Calculated properties

Compound; System; Theory; Remark; Result
amorphous SiO2 with 4.1×10¹⁴ OH/cm²; reaction O-H* + SiHMe(OEt)2 → O-SiHMe(OEt)* + EtOH (first ligand exchange), 1.45 nm² simulation cell; ωB97M-V//r2SCAN+rVV10; "r2SCAN+rVV10 missed its lab check on barriers; one patch of a glass that a learned potential made"; "E_a from the adsorbed state 1.30 eV; transition-state energy relative to the separated reactants 0.00 eV; reverse activation energy from the adsorbed products 1.29 eV"
otherwise H-covered Si (001)-2×1 surface with −3.0% in-plane lattice strain; "reaction Cl* + H* → HCl(g) (recombinative desorption; both atoms leave one Si atom) with both atoms from the first of two neighbouring top atoms that aren't dimerised (SiH-Cl and SiH-H), 2.22 nm² simulation cell"; HSE06-D3(BJ)//r2SCAN+rVV10; r2SCAN+rVV10 missed its lab check on barriers; "energy barrier 2.61 eV; reverse activation energy from the adsorbed products 0.58 eV"
hydroxylated α-Al2O3(0001) surface (15.3 bridging OH nm⁻²); "reaction O-H* + O-MoCl4* → (O)2MoCl3* + HCl (later ligand exchange; following O-H* + MoCl5 → O-MoCl4* + HCl; the grafted Mo is bonded to one O of the surface), 1.37 nm² simulation cell"; rev-vdW-DF2//r2SCAN+rVV10; r2SCAN+rVV10 missed its lab check on barriers; energy barrier 0.85 eV
H-terminated Si(001)-(2×1) with one subsurface As atom directly below the reaction site; reaction H* + H* → H2(g) (recombinative desorption) at the two atoms of one dimer (Si-H and Si-H), 2.36 nm² simulation cell; RPBE//r2SCAN+rVV10; r2SCAN+rVV10 missed its lab check on barriers; energy barrier 2.12 eV